DFT results

Formula  Symmetry  Case  Functional  Remark  Result
MgPtRhIn  #216  -  PET-OMAD-S (machine-learned potential)  -  lowest q = 0 optical phonon frequency ν_opt (minus sign if imaginary) 122.9 cm^-1
Ag2ZnSiO4  #7  -  revPBE0  -  theoretical smallest direct gap 3.094 eV
Hf2V3Rh  R-3m  -  PBEsol  -  lowest q = 0 optical phonon frequency ν_opt (minus sign if imaginary) 135.1 cm^-1; phonon-limited basal-plane resistivity at 300 K 33.44 uOhm cm; c-axis resistivity due to electron-phonon scattering at 300 K 25.71 uOhm cm; electron-phonon coupling constant λ 0.240; 300 K electron mean free path 6.727 nm
BeZnSeTe  #156  -  PET-OMat-S (machine-learned potential)  -  bulk modulus B 55 GPa
CaCdO2  #152  -  PBEsol  -  second-order elastic constant C33 123.5 GPa; second-order elastic constant C44 16.43 GPa; Poisson's ratio (Voigt–Reuss–Hill average) 0.396; longitudinal sound velocity v_l (polycrystalline) 5.013 km s⁻¹; polycrystalline shear wave velocity 2.076 km s⁻¹; Θ_D (elastic) 277.8 K
Gd3GaO6  R3  -  r²SCAN  -  G_Hill 56.97 GPa; isotropic Young's modulus in the Voigt–Reuss–Hill (VRH) scheme 151.1 GPa; maximum zone-centre vibrational frequency of the computational cell 618.5 cm^-1; maximum local spin moment 6.925 μB; enthalpy of mixing ΔH_mix from the R-3c end members Ga2O3 and Gd2O3 65.53 meV per atom; Poisson's ratio (Voigt–Reuss–Hill average) 0.326
B2 RuAl  -  -  r²SCAN  without LO-TO splitting  highest Γ-point phonon frequency 323 cm^-1
AuP  #74  -  OFR2  -  cell volume per atom 21 Å3/atom
Mo3WN4  #187  -  r²SCAN  -  DOS near E_F (about ±0.2 eV) 0.505 states/eV per atom
K2Na2MgZn3P4  #42  +2% uniaxial deformation along [100]  MACE-MPA-0 (machine-learned potential)  without LO-TO splitting  highest Γ-point phonon frequency 310 cm^-1
AlRhPdZn  #216  -  r²SCAN  -  cell volume per atom 14 Å3/atom
CaZn2In  #225  -  r²SCAN-L  -  ΔE_f -0.2 eV atom⁻¹